At the ωB97M-V//ωB97X-D3(BJ) level, the gas-phase protolysis Ta(CH3)3Cl2 + HI → Ta(CH3)2Cl2I + CH4 (remark: this method missed its lab check on transition metals' reaction enthalpies) shows a ΔHr(T = 298 K) of -133.3 kJ/mol, a Gibbs free energy of the products relative to the reactants at 100 °C and 1 bar of -130.1 kJ/mol, a Gibbs free energy of the products relative to the reactants at 200 °C and 1 bar of -129.2 kJ/mol, a Gibbs free energy of the products relative to the reactants at 300 °C and 1 bar of -128.0 kJ/mol and a Gibbs free energy of the products relative to the reactants at 400 °C and 1 bar of -126.6 kJ/mol.

According to optB88-vdW//rev-vdW-DF2, the reaction ScBr* + H* → Sc* + HBr* on Sc/Si-terminated ScSi(010) (axes c < a < b) (remark: the same calculation in rev-vdW-DF2 missed its lab check; the path's real top is probably higher; a lower minimum lies just before the saddle; only an estimate, as no saddle converged; the top lies below the separated reactants or products) has an ETS − EIS, with the reactants adsorbed separately as the initial state of 3.16 eV.

According to rev-vdW-DF2, Ir(CO)3 adsorbed on Ir(111) precovered with 6.2 CH3C per nm² (1.61 nm² cell) has a q_Bader(ads) of -0.54 e, an adsorption-induced work function change of 0.56 eV and a highest unscaled harmonic adsorbate frequency ω_max of 1950 cm-1.

At the r2SCAN+rVV10 level, a gain peak (mostly the scissor of CH2 bonded to C and O) in the infrared difference spectrum (after less before, reacting groups only, field normal to the surface, 20 cm-1 line width) of the step O-H* + Si(OEt)4 → O-Si(OEt)3* + EtOH on amorphous InGaZnO4 with 6.9 OH per nm² (1.2 nm² cell) (remark: not checked against measurements; one small patch, and a learned potential made the glass; the product may have lower forms) shows an IR band strength gained per cell, quoted for a single line with the same peak height of 2.8 km/mol.

At the r²SCAN level, a Ga atom (bonded to 5 O; 3.54 Å from the defect) at an O vacancy holding two H (charge 0; as two H on metals; the missing O was bonded to 3 Ga; nearest metals Ga at 1.7 Å, Ga at 1.9 Å, Ga at 2.1 Å, Zn at 2.9 Å and Ga at 3.0 Å) in amorphous oxide of Ga and Zn in the atomic ratio 5:1 (remark: not checked against measurements; a learned potential made the glass; with the core hole its sign may differ) shows an initial-state contribution to the Ga 1s binding energy shift from the average over Ga atoms in the defect-free film of -0.03 eV and an initial-state gallium 1s core-electron binding energy minus that of the same atom without the defect of 0.03 eV.

According to r²SCAN, Si at the Y position neighboring N at the O position (Si(Y)–N(O)) in C-type Y₂O₃ (charge +4, C1 symmetry, local vibrational mode: the highest of 6) has a proportion of the vibrational mode's kinetic energy localised on the nitrogen of the defect of 0.62, a modal KE fraction (O neighbour, 1.46 Å from defect N) of 0.14, a modal KE fraction (O neighbour, 1.48 Å from defect N) of 0.10, a proportion of the vibrational mode's kinetic energy localised on the silicon of the defect of 0.10 and an angle between ⟨110⟩ and the displacement of the defect N atom of 7 °.

At the rev-vdW-DF2 level, AlH(CH₃)* → Al(CH₃)* + H* on D0₂₃-ZrAl₃(110), Al-terminated shows a breaking Al-H bond distance at the TS of 3.25 Å, a magnitude of the TS imaginary frequency with the slab atoms held fixed of 281 cm-1, a q_Bader(ads) at the TS of -0.78 e and a ΔZPE‡ (forward) of -0.06 eV.

At the r²SCAN level, Co (space group P6₃/mmc, No. 194) ([0001] tensile test at a constant confining pressure of 8 GPa, other stresses relaxed, stress and strain measured from the hydrostatically compressed state) (remark: past the first instability in PBEsol) shows a σ_true (tension, ε = 12.5%) of 33.2 GPa, a σ_true (tension, ε = 15%) of 36.4 GPa, a σ_true (tension, ε = 17.5%) of 38.7 GPa, a σ_true (tension, ε = 20%) of 40.6 GPa, a σ_true (tension, ε = 22.5%) of 42.5 GPa and a σ_true (tension, ε = 25%) of 44.1 GPa.

According to GGA-PBEsol, the band of the rock of CH3 bonded to three Ru (the higher in wavenumber of 2 such; one mode per cell) at the reacting site after the step OMe* → O* + CH3* (earlier: OMe is adsorbed alone) on bare Ru(0001) (1.0 nm² cell) (remark: not checked against measurements; the product may have lower forms) has an IR intensity per cell from the dynamic dipole normal to the surface of 0.0 km/mol.

At the level of a mean-field microkinetic model on RPBE//rev-vdW-DF2 (worse than guessing on published processes), Ni(iPr-AMD)2/AlH(CH₃)₂ thermal ALD of NiAl on Al-terminated NiAl(100) (doses: 10 Pa for 2 s then 100 Pa for 10 s, with 5 s purges, iPr-amd: N,N'-diisopropylacetamidinate) (remark: this model missed its lab check; the model has no sink for the precursor's carbon, so any that stays limits growth; the cycles deposit an excess of the co-reactant's metal, with solid C favoured; the co-reactant alone keeps depositing its own metal) shows a net Al growth per cycle at 300 °C of 6200 atoms/nm², a net Ni growth per cycle at 300 °C of 0.00 atoms/nm², a net Al growth per cycle at 400 °C of 64000 atoms/nm² and a net Ni growth per cycle at 400 °C of 0.00 atoms/nm².

At the TASK on r2SCAN+rVV10 geometries level, a ferroelectric o-phase (Pca21) HfO₂ (001) layer between two grounded Nb-terminated NbN (111) contacts (film thickness 8 cation planes, misfit strain taken up by rock-salt NbN, sharp interfaces, no domain walls, P measured from cubic fluorite) (remark: not checked against measurements) shows an out-of-plane electric field Ez inside the film (negative if antiparallel to P) of 5.1 MV/cm.

At the r²SCAN level, P substituting for Mo at the coincidence interface of tetragonal MoSi₂(110) with β-Si₃N₄(0001) (areal solute density 1/0.53 nm⁻², commensurate 3:1 surface cells, θ = 29.9°, ε(Si₃N₄) = 3.1%, 2.8%) (remark: not checked against measurements; an idealized interface, with no sites tried inside the Si3N4) shows a ΔE_seg for the lowest-energy segregation site, bulk MoSi₂ substitutional reference (negative = attractive) of -4.73 eV.

According to r²SCAN, an In atom (with a share of the trapped electrons; neighbours O at 2.03, 2.15, 2.21, 2.34 and 2.48 Å; nearest metal In at 2.91 Å; 2.78 Å from the defect) at interstitial H (charge -1; as a hydroxyl; nearest metals In at 2.4 Å, In at 2.6 Å, In at 2.8 Å, In at 2.8 Å and In at 3.5 Å) in amorphous In-Ga oxide (In:Ga = 3:1) (remark: such values missed their lab check, which had only other elements; a learned potential made the glass; it may ionize in a larger cell; metals trap two of the electrons, and in HSE06 such forms are almost never as stable as charge +1; includes a lasting rearrangement of the glass) has a ¹¹⁵In nuclear quadrupole coupling constant (C_Q) of -202 MHz and a ηQ of 0.17.

According to r2SCAN-D4/SMD//B3LYP-D4, the aqueous cleavage of the Si-O bond of Si(OH)2F-OH by H3PO4 with H3O⁺ (3 further explicit waters, etchant at 1 mol/L, its parts already together, associative path) (remark: this method missed its lab check) has a Gibbs free energy barrier at 25 °C (largest rise from the reactants or any preceding minimum) of 46.7 kJ/mol and a common logarithm of the transition-state theory (TST) rate per bond per second with 1 molar pre-associated etchant at 25 °C of 4.6.

According to r2SCAN with semicore states, an O atom (bonded to 4 Zn at 1.92 to 2.04 Å) (the lower in coupling of 2 such) in amorphous oxide of In and Zn in the atomic ratio 1:5 (undefected host, quenched structure no. 3) (remark: such values missed their lab check; a learned potential made the glass) has a C_Q(¹⁷O) of -2.15 MHz.

At the LAK on r2SCAN geometries level, a Ga atom (bonded to 4 O; 3.22 Å from the defect) at interstitial H (charge -1; as a hydroxyl; nearest metals Zn at 2.4 Å, Zn at 2.6 Å, Ga at 2.7 Å, In at 2.7 Å and In at 3.0 Å) in amorphous mixed oxide of indium, gallium and zinc in the atomic proportions 3:2:1 (remark: such values missed their lab check; a learned potential made the glass; metals trap two of the electrons, and in HSE06 such forms are almost never as stable as charge +1; includes a lasting rearrangement of the glass) shows a ⁷¹Ga quadrupolar coupling constant C_Q of 7.0 MHz.